First-principles data

Within r2SCAN, migration of the Sn interstitial in wurtzite AlN (+4 charge state) (remark: r2SCAN's barrier changed by -0.40 eV from the smaller supercell to the larger, so it may not be converged in the cell's size; In r2SCAN a form with the displaced host atom further from the guest, or the host further rearranged, lies up to 0.5 eV below the lowest compact form; this method missed its lab check) is found to have a migration barrier in the (0 0 1) plane of 2.61 eV.
Within HSE06, migration of the Be interstitial in bixbyite In₂O₃ (+2 charge state) (remark: this method missed its lab check) is found to have a 3D migration barrier of 1.83 eV.
Migration of the Mn interstitial in rhombohedral AlLaO₃ (+2 charge state, unpaired electrons: 3) was studied in r2SCAN, where its 3D migration barrier equals 2.48 eV.
Within RPA+ on r2SCAN's orbitals, Br migration by the interstitial mechanism in Si3N4 (β-phase, charge +1) (remark: this method missed its lab check) is found to have an energy barrier to migration along [0 0 1] of 0.30 eV.
Migration of the As interstitial in 4H-CSi (+3 charge state) was studied in HSE06, where its migration barrier in the (0 0 1) plane equals 2.10 eV.
Migration of the Be vacancy in zincblende BeS (ion charge: 2, path: the easiest) was studied in r2SCAN on a learned potential's paths, where its migration barrier equals 1.65 eV.
Within r2SCAN, migration of the Be interstitial in zincblende AlAs (+2 charge state) is found to have a 3D migration barrier of 0.98 eV.
Migration of the B interstitial in orthorhombic F₃Y (-1 charge state, unpaired electrons: 2) was studied in RPA+ on r2SCAN's orbitals (remark: In HSE06 the form with 0 unpaired electrons is 0.13 eV lower, and its own barrier is 1.29 eV; this method missed its lab check), where its migration barrier in the (1 0 0) plane equals 1.07 eV.
Within r2SCAN on a learned potential's paths, Ca migration by the vacancy mechanism in Ca2Ni7GaP3 (space group I-4m2) (path: the easiest) is found to have a migration barrier of 0.86 eV.
Within RPA+ on HSE06's orbitals, migration of the O interstitial in diamond-cubic Si (neutral) (remark: At the highest saddle the closed shell isn't the lowest electronic state; In earlier runs, with structures that HSE06 relaxed itself, its barrier was 2.77 eV, so r2SCAN's may not suit this or the later methods; The program warned of gap_may_close) is found to have a 3D migration barrier of 2.73 eV.
Mo migration by the interstitial mechanism in Y3Al5O12 (space group Ia-3d) (garnet, charge +2, unpaired electrons: 2) was studied in HSE06, where its 3D migration barrier equals 1.10 eV.
Within HSE06, migration of the C interstitial in zincblende AsGa (neutral, unpaired electrons: 2) (remark: The search reached its limit of time before it had tried every likely hop, so a lower path is likelier than usual; If the spin changes on the way, to 0 unpaired electrons, the barrier in r2SCAN could be as low as 0.86 eV; If the spin changes on the way, to 0 unpaired electrons, the barrier in HSE06 could be as low as 0.87 eV) is found to have a 3D migration barrier of 1.12 eV.
Within r2SCAN, migration of the F vacancy in rocksalt FK (+1 charge state) is found to have an activation energy for one nearest-neighbor hop (3.76 Å) of 0.66 eV.
Within r2SCAN on a learned potential's paths, migration of the Mg vacancy in antifluorite Mg₂Si (ion charge: 2, path: the easiest) is found to have a migration barrier of 0.53 eV.
Migration of the O interstitial in GdFeO3-type LaO₃Ti (ion charge: -2, path: the easiest) was studied in r2SCAN+U on a learned potential's paths, where its migration barrier equals 0.24 eV.
Within r2SCAN, migration of the Au interstitial in tetragonal O₃SrTi (+3 charge state) (remark: r2SCAN's barrier changed by -0.31 eV from the smaller supercell to the larger, so it may not be converged in the cell's size) is found to have a 3D migration barrier of 2.95 eV.
Migration of the F interstitial in bixbyite O₃Y₂ (-1 charge state) was studied in RPA+ on HSE06's orbitals (remark: this method missed its lab check), where its 3D migration barrier equals 1.97 eV.
Migration of the K interstitial in θ-Al₂O₃ (+1 charge state) was studied in r2SCAN, where its migration energy (E_m) parallel to [0 1 0] equals 0.74 eV, its upper bound on the migration barrier in the (0 0 1) plane equals 3.02 eV and its upper bound on the 3D migration barrier equals 3.27 eV.
Mo migration by the interstitial mechanism in La2O3 (space group P-3m1) (hexagonal, charge +6) was studied in r2SCAN, where its migration barrier in the (0 0 1) plane equals 1.58 eV and its upper bound on the 3D migration barrier equals 2.69 eV.
Within HSE06 on a learned potential's paths, migration of the Cu vacancy in CuDy₂Ge₄O₁₂ (space group P1̄) (ion charge: 2, path: the easiest) is found to have a migration barrier of 1.87 eV.
Within RPA+ on HSE06's orbitals, migration of the Br vacancy in rocksalt BrK (+1 charge state) is found to have an activation energy for one nearest-neighbor hop (4.67 Å) of 0.72 eV.
Within CCSD(T) embedded in RPA+, N migration by the vacancy mechanism in SnO (tetragonal, on O's site, paired with a vacancy of O, charge +1) (remark: this method missed its lab check) is found to have a migration barrier in the (0 0 1) plane of 1.14 eV.
Migration of the O interstitial in α-Fe₂O₃ (path: the easiest) was studied in HSE06 on a learned potential's paths, where its migration barrier equals 1.25 eV.
Ag migration by the interstitial mechanism in Ge (diamond-cubic, charge +1) was studied in RPA+ on HSE06's orbitals (remark: The program warned of gap_may_close), where its 3D migration barrier equals 0.29 eV.